First-principles data

We ran HSE (33% exact exchange) defect calculations on a crystal of InP grown at anion share 0.7 and a temperature of 600 °C, with magnesium doping of 10^15.4 per cm³ and found that its acceptor ionisation energy is 0.0331 eV. We ran HSE (33% exact exchange) on GaN, doped with 10^16.6 cm⁻³ Mg, grown at 1400 °C with anion share 1 and found that its acceptor ionisation energy is 0.461 eV. When GaSe, doped with 10^18 cm⁻³ N and 10^16 cm⁻³ O, grown at 575 °C with anion share 1 is calculated with VASP (PBEsol with hybrid band edges), the acceptor ionisation energy is 0.365 eV, the compensating charge density (log10 of the value in cm⁻³) is 16.92 and the supersaturation Δμ is 1.28 eV. We ran VASP (PBEsol) on a crystal of Cu₂O grown at anion share 0.5 and a temperature of 880 °C, with nitrogen doping of 10^18 per cm³ and found that its acceptor ionisation energy is 0.145 eV. When lithium-doped CdTe containing 50 mol% ZnTe, with a dopant concentration of 10^20.6 cm⁻³, after growth in 10^0 bar of hydrogen at 1000 °C and anion share 1 followed by annealing at 600 °C is calculated with HSE (33% exact exchange) with PBEsol spin-orbit shift, the acceptor ionisation energy is 0.0472 eV. When AlN with 35% GaN, doped with 10^15 cm⁻³ Mg, grown at 1400 °C with anion share 1 is calculated with VASP (PBEsol), the acceptor ionisation energy is 0.240 eV. We ran HSE (33% exact exchange) with PBEsol spin-orbit shift on a crystal of GaAs grown at anion share 0.5 and a temperature of 750 °C, with zinc doping of 10^18.93 per cm³ and found that its acceptor ionisation energy is 0.0236 eV. When 4H-SiC, doped with 10^19.25 cm⁻³ Al, grown at 1900 °C with anion share 0.8 is calculated with HSE06 with PBEsol spin-orbit shift and charged-cell correction, the acceptor ionisation energy is 0.213 eV. When CuScO2, doped with 10^20.2 cm⁻³ Mg, grown at 1100 °C with anion share 1 and copper share 0.5 is calculated with VASP (PBEsol), the acceptor ionisation energy is 0.256 eV. We ran HSE (33% exact exchange) on cubic GaN with 30% cubic AlN, doped with 10^16 cm⁻³ Mg, grown at 960 °C with anion share 1 and found that its acceptor ionisation energy is 0.570 eV. We ran HSE (33% exact exchange) defect calculations on a crystal of GaP grown at anion share 0.6 and a temperature of 900 °C, with magnesium doping of 10^18.3 per cm³ and found that its acceptor ionisation energy is 0.0392 eV. We ran HSE (33% exact exchange) with PBEsol spin-orbit shift on zinc-doped InAs containing 47 mol% GaAs, with a dopant concentration of 10^20.11 cm⁻³, after growth in 10^−1 bar of hydrogen at 900 °C and anion share 0.65 followed by annealing at 400 °C and found that its acceptor ionisation energy is 0.0198 eV. We ran VASP (PBEsol with hybrid band edges) on CuGaO₂ with 10^18.5 magnesium dopant atoms per cubic centimetre, synthesized at 650 °C with the anion share set to 0.6 and the copper share to 1 and found that its acceptor ionisation energy is 0.452 eV. We ran HSE (33% exact exchange) with Kumagai-Oba correction on a crystal of ZnTe grown at anion share 0.22 and a temperature of 1000 °C, with phosphorus doping of 10^19.66 per cm³ and found that its acceptor ionisation energy is 0.0447 eV. When Si:Ga ([Ga] = 10^20.5 cm⁻³) grown at 1200 °C is calculated with HSE (25% exact exchange in Si, 33% in Ge), the acceptor ionisation energy is 0.0513 eV. We ran our DFT code (r²SCAN) on CuGaSe2, doped with 10^16 cm⁻³ P, grown at 950 °C with anion share 1 and copper share 1 and found that its acceptor ionisation energy is 0.0408 eV.